Calculated properties

formula & system & theory & result \\
\hline
HfBr$_{4}$ on the mono-H-terminated diamond(100)-(2×1) surface, one H per dimer atom & non-dissociative adsorption, θ = 0.99 nm⁻² & r2SCAN+rVV10 & shortest nonbonded distance from adsorbate Br to surface H 3.00 Å; largest change in Br-Hf bond length on adsorption 0.003 Å \\
SiBr$_{4}$ adsorbed on H-terminated Si(100)-(2×1) with one H per dimer atom & non-dissociative adsorption, θ = 0.85 nm⁻² & r2SCAN+rVV10 & shortest nonbonded distance from adsorbate Br to surface H 3.12 Å; largest change in Br-Si bond length on adsorption 0.004 Å \\